First-principles data

Task: estimate the HSE06 hybrid DFT result for the (010) surface of Cs2BaSn2S4 (space group C2/m) (8.3 Å film).
Answer: calculated E_gap 2.08 eV

Task: estimate the GGA-PBEsol result for CoCuNi (space group P4mm, no. 99).
Answer: E_f 0.09 eV per atom

Q: What does r2SCAN meta-GGA give for Ag substituting for Pd (next to 2 Mn, 2 Ni and 8 Pd) in MnPd6Ni (space group P4/mmm) (1 in 24) (remark: doubtful: the cells may be in different spin or electronic states, so their differences needn't come from the stated change)?
A: The ΔE_sub is 0.04 eV.

Q: What does PBEsol+D3(BJ) give for AgBiSr2(110) surface (space group Fm-3m, no. 225) (14.0 Å thick film)?
A: The E_surf is 0.98 J m-2.

Task: estimate the r2SCAN meta-GGA result for Hf on the Lu site (Hf_{Lu}) in BaLu2O4 (space group Fd-3m, no. 227) (25% Hf doping).
Answer: lattice parameter a 9.754 Å, mean dopant–neighbour distance over the 6 closest atoms 2.133 Å and relative change in mean atomic volume -1.044 %

Q: What does r2SCAN meta-GGA give for Ta5Ru (space group Cmmm)?
A: The N(E) within ~0.2 eV of EF is 0.772 states/eV per atom.

Q: What does HSE06 hybrid DFT give for a neutral Sc monovacancy (V_{Sc}) in Al2NSc6 (space group Fm-3m, no. 225) (calculated in a cell of 36 atoms)?
A: The N(E) within ~0.4 eV of EF is 0.667 states/eV per atom.

Task: estimate the PET-OMat-S (machine-learned potential) result for Ag on the Tl site (Ag_{Tl}) (site 2 of 2) in AuSbTl (space group Pna21, no. 33) (sublattice concentration 1/8).
Answer: ΔE_sub 0.58 eV

Task: estimate the r2SCAN meta-GGA result for As6OsRu8 (space group R-3, no. 148).
Answer: E_f -0.06 eV per atom

Task: estimate the PET-OMat-S (machine-learned potential) result for CuCd2GaS4 (space group I-42m).
Answer: atomic volume 22.4 Å³ per atom

Q: What does MS-PBEl give for a 2D form of H2ILa (space group P-3m1, no. 164) (layer count 1)?
A: The conduction-band effective mass is 1.35 m0.

Q: What does HSE06 hybrid DFT give for Ce on the Ta site (Ce_{Ta}) (3-fold site) in tantalum nitride (TaN) (space group P-62m, no. 189) (sublattice concentration 1/18)?
A: The ΔE_sub is 0.97 eV.

Q: What does HSE06 hybrid DFT give for a neutral At antisite on the Cd site (At_{Cd}) in a sheet of At2Cd (supercell size: 36 atoms, chemical potential limit: At-rich) (remark: doubtful: it includes the strain energy of another functional's geometry)?
A: The energy of formation is 0.17 eV.

Task: estimate the HSE12s+SOC result for the (001) surface of Y2SnTe4 (space group C2/m) (13.5 Å film).
Answer: calculated E_gap 0.97 eV

Task: estimate the HSE06 hybrid DFT result for IrPTe(001) surface (space group P213, no. 198) (6.0 Å thick film).
Answer: calculated E_gap 0.97 eV

Task: estimate the GGA-PBEsol result for the (001) surface of PtPd4Cu4 (space group I4/mmm) (5.6 Å film).
Answer: E_vac − EF 5.07 eV